Calculated properties

[PBEsol] CoCu3(010) surface in C2/m, 7.4 Å thick film: density of states within about 0.2 eV of the Fermi level = 0.852 states/eV per atom, spin polarisation near the Fermi level = -57.04 %, largest spin moment on one atom = 1.688 μB
[r2SCAN] Sc2C(11-20) surface in P-3m1, 6.6 Å thick film: density of states within about 0.2 eV of the Fermi level = 0.557 states/eV per atom